Computed values

- two-atom system of uncharged Mg and Pb in free space, lowest electronic state found, spin-unrestricted: scalar-relativistic r2SCAN number of spin-up minus spin-down electrons with the atoms 1.4 Å apart 2, number of spin-up minus spin-down electrons with the atoms 1.5 Å apart 2, number of spin-up minus spin-down electrons with the atoms 1.6 Å apart 2, number of spin-up minus spin-down electrons with the atoms 1.8 Å apart 2, number of spin-up minus spin-down electrons with the atoms 2 Å apart 2, number of spin-up minus spin-down electrons with the atoms 2.2 Å apart 2
- an isolated pair of neutral Tc and Hg atoms, lowest electronic state found, spin-unrestricted: scalar-relativistic CCSD(T) (remark: unlike r2SCAN's) number of spin-up minus spin-down electrons with the atoms 2 Å apart 3
- an isolated pair of neutral Y and Sn atoms, lowest electronic state found, spin-unrestricted: scalar-relativistic MP2 (remark: unlike r2SCAN's) number of spin-up minus spin-down electrons with the atoms 2.6 Å apart 3
- an isolated pair of neutral Ne and Cr atoms, lowest electronic state found, spin-unrestricted: scalar-relativistic r2SCAN number of spin-up minus spin-down electrons with the atoms 0.4 Å apart 0.00, number of spin-up minus spin-down electrons with the atoms 0.45 Å apart 0.00, number of spin-up minus spin-down electrons with the atoms 0.5 Å apart 0.00, number of spin-up minus spin-down electrons with the atoms 0.6 Å apart 0.00, number of spin-up minus spin-down electrons with the atoms 0.7 Å apart 0.00, number of spin-up minus spin-down electrons with the atoms 0.8 Å apart 0.00